rev-vdW-DF2 predicts that Al(N(CH3)2)(CH3)2 adsorbed on Mo(111) has a d(Al_ads–Mo_surf), shortest of 2.72 Å, a d(C_ads–Mo_surf), shortest of 2.26 Å, a d(N_ads–Mo_surf), shortest of 2.23 Å, a r(Al–C) within the adsorbate of 2.23 Å, a r(Al–N) within the adsorbate of 1.96 Å and a r(C–N) within the adsorbate of 1.48 Å.